We ran r2SCAN ΔSCF on an O atom (of a hydroxyl; neighbours Ga at 1.96 Å (which has 4 O), Zn at 2.04 Å (5 O), In at 2.52 Å (6 O); H at 0.984 Å; 0.98 Å from the defect) at interstitial H (charge +1; as a hydroxyl; nearest metals Ga at 2.4 Å, Zn at 2.5 Å, In at 2.9 Å, Zn at 2.9 Å and Zn at 3.0 Å) in amorphous InGaZnO4 of low density (5.24 g/cm³) (remark: a learned potential made the glass; includes a lasting rearrangement of the glass; without the cell's charged background, about 0.2 eV higher per unit of positive charge) and found that its oxygen 1s core-level binding energy minus its mean value in the film without defects is 1.78 eV.